The reaction RuO4 → RuO3* + O* at a full inhibitor layer of iodoethane (bound by EtI → C2H5* + I*; 1.7 per nm²), less one molecule per cell, on bare TiN(100) surface (10 Pa gas pressure, 1.78 nm² cell) was studied in transition-state theory on rev-vdW-DF2//r2SCAN+rVV10 (remark: not checked against measurements; from a constrained structure, not a true saddle; its electronic state is in doubt; no saddle was found; other bonds change too; with estimated vibrations), where its log10 of the net turnover frequency in s⁻¹ at 150 °C, neglecting competing reactions equals 4.3, its log10 of the net turnover frequency in s⁻¹ at 250 °C, neglecting competing reactions equals 4.3 and its log10 of the net turnover frequency in s⁻¹ at 350 °C, neglecting competing reactions equals 4.2. Within transition-state theory on HSE06-D3(BJ)//r2SCAN+rVV10, the reaction Ru(cymene)(chd·H)* + H2 → RuH(cymene)(chd·H)* + H* (with that H on an atom that held the fragment) on amorphous HfO₂ with 6.7 OH per nm², functionalized through O-H* + Ru(cymene)(chd) → O-Ru(cymene)(chd·H)*, chd = cyclohexadiene (10 Pa gas pressure, 1.19 nm² cell) (remark: not checked against measurements; a by-product's leaving isn't counted; a lower path may exist; a product has no bond to the surface, and might desorb; one patch of a glass that a learned potential made; other bonds change too; with estimated vibrations) is found to have a log10 of the net turnover frequency in s⁻¹ at 150 °C, neglecting competing reactions of -13.6, a log10 of the net turnover frequency in s⁻¹ at 250 °C, neglecting competing reactions of -10.2, a log10 of the net turnover frequency in s⁻¹ at 350 °C, neglecting competing reactions of -7.9 and a log10 of the net turnover frequency in s⁻¹ at 450 °C, neglecting competing reactions of -6.3. Within transition-state theory on r2SCAN+rVV10, the reaction Ru(EtCp)2 → C14H17Ru* + H* (by C-H scission; Ru(EtCp)2 = bis(ethylcyclopentadienyl)ruthenium) at a full inhibitor layer of acetic acid (bound by AcOH + OH* → C2H3O2* + H2O; 3.8 per nm²) on disordered RuO2 layer on Ru(0001), with 3.8 OH per nm² (a model of ruthenium's native oxide) (1.57 nm² cell, gas at 10 Pa) (remark: not checked against measurements; an unconfirmed saddle; one patch of a glass that a learned potential made; the product can fall back, so it assumes a further step that takes 1 s; with estimated vibrations) is found to have a log10 of the net turnover frequency in s⁻¹ at 150 °C, neglecting competing reactions of -12.1, a log10 of the net turnover frequency in s⁻¹ at 250 °C, neglecting competing reactions of -12.6 and a log10 of the net turnover frequency in s⁻¹ at 350 °C, neglecting competing reactions of -12.9. Within transition-state theory on r2SCAN+rVV10, the reaction Hf(NMe2)4 → C8H23HfN4* + H* (by C-H scission; Hf(NMe2)4 = tetrakis(dimethylamido)hafnium) at a full inhibitor layer of 1,3-diisopropylimidazol-2-ylidene (bound by IiPr → IiPr*; 1.3 per nm²), less one molecule per cell, on Cu(111) (clean surface) (10 Pa gas pressure, 1.48 nm² cell) (remark: not checked against measurements; an unconfirmed saddle; assumes that the H is carried off; no path to this product was searched; with estimated vibrations) is found to have a log10 of the net turnover frequency in s⁻¹ at 150 °C, neglecting competing reactions of 2.8, a log10 of the net turnover frequency in s⁻¹ at 250 °C, neglecting competing reactions of 1.6 and a log10 of the net turnover frequency in s⁻¹ at 350 °C, neglecting competing reactions of 0.5.